Computed values

Within r2SCAN+rVV10, the reaction P-O + HCl → P-Cl + H-O of one molecule with one P-O bond in borophosphosilicate glass with three B and two P to 14 Si (modelled as Si28B6P4O75) (at one 1.58 Å bond picked for a low product, with the attacked P bonded to 4 O, and the leaving O to 1 P and 1 Si at an angle of 122° to the bond, in the product) (remark: the glass is a bond-switching model; other bonds change too; the molecule splits at another bond first) is found to have a distance from the attacked P to the leaving O of 3.23 Å, a distance from the attacked P to the molecule's Cl of 1.96 Å, a distance from the molecule's Cl to the transferred H of 3.97 Å and a distance from the leaving O to the transferred H of 0.98 Å.